Simulation summary

According to r²SCAN, ScAuGa (Pnma) has a ρλ product along the least favorable axis of 23.6 ×10⁻¹⁶ Ω m².
According to r2SCAN+rVV10, NbRhTe₄ (#31) has a ρλ product along the least favorable axis of 243 ×10⁻¹⁶ Ω m².